DFT results

According to r²SCAN+U, Cs<sub>2</sub>Cu<sub>3</sub>PdF<sub>12</sub> in #166 has an E<sub>f</sub> of -2.1 eV/atom. At the r²SCAN level, Pd<sub>2</sub>PtSn<sub>8</sub> in #2 shows a N(E<sub>F</sub>) including spin-orbit coupling of 0.47 per eV per atom. According to r²SCAN+rVV10, (NH<sub>4</sub>)<sub>2</sub>Pt(C<sub>2</sub>O<sub>4</sub>)<sub>2</sub>·2H<sub>2</sub>O in #14 has a NN H–O separation of 0.97 angstrom, a NN N–H separation of 1.03 angstrom, a NN C–O separation of 1.22 angstrom and a NN Pt–O separation of 2.01 angstrom. According to r²SCAN, ZrPd<sub>9</sub>Te<sub>2</sub> in #123 has a small-sphere absorption in water over the 400–700 nm range of 14 μm²/μm³ and a small-sphere absorption in water over the 700–1350 nm range of 6.0 μm²/μm³. According to r²SCAN+rVV10, RbSeH in #11 has a conduction-band effective mass of 0.36 m_e. At the r²SCAN+rVV10 level, C<sub>18</sub>H<sub>38</sub>Cl<sub>4</sub>CrO<sub>4</sub>Zn<sub>2</sub> in #2 shows an average partial charge on chromium by Bader partitioning of 1.45 e, an average partial charge on zinc by Bader partitioning of 1.05 e, an average partial charge on hydrogen by Bader partitioning of 0.03 e, an average partial charge on carbon by Bader partitioning of 0.14 e, an average partial charge on oxygen by Bader partitioning of -1.12 e and an average partial charge on chlorine by Bader partitioning of -0.70 e. According to r²SCAN shifted to the HSE06 gap, CuZnSnO<sub>4</sub> in #74 has a long-wavelength refractive index of 2.00, a high-frequency dielectric constant of 3.99, a refractive index at a wavelength of 589 nm of 2.07, an optical birefringence (λ → ∞) of 0.098, a birefringence value (Δn) at λ = 589 nm of 0.117 and a V-number of 17. According to r²SCAN, Ti<sub>2</sub>MoGe<sub>2</sub> in #127 has a G of 86.9 GPa, a modulus of elasticity in tension of 223 GPa, a Poisson's ratio of 0.28, a density of 7.19 g/cm3, a bulk modulus under hydrostatic loading of 166 GPa and an elastic anisotropy (universal index) of 1.0. At the r²SCAN level, Pd5Zn4In in P4/mmm shows a 4d-projected local density of states at the Fermi level per eV per palladium atom of 0.23, a 3d-projected local density of states at the Fermi level per eV per zinc atom of 0.007, a 5s-projected local density of states at the Fermi level per eV per indium atom of 0.081 and a 5p-projected local density of states at the Fermi level per eV per indium atom of 0.37. At the HSE06 level, Sr6Bi2PS in P21/c shows a calculated electronic band gap of 0.0 eV. At the r²SCAN level, La4Rh in I41/amd shows a bulk elastic modulus of 34 GPa. At the r²SCAN level, Ba<sub>2</sub>Ir<sub>3</sub>PtSn<sub>4</sub> in #115 shows an average partial charge on barium by Bader partitioning of 1.30 e, an average partial charge on iridium by Bader partitioning of -1.24 e, an average partial charge on platinum by Bader partitioning of -0.98 e and an average partial charge on tin by Bader partitioning of 0.53 e.